{"compound": "Zr2Nb6C3N5", "space_group": "P3m1", "method": "PET-MAD-S 1.6 (machine-learned potential)", "V/N [Å3/atom]": 11.8}
{"compound": "HfVO4", "space_group": "P4/mmm", "system": "at 6 GPa", "method": "DFT-PBE", "magnetic moment per atom [Bohr magnetons per atom]": 0.17}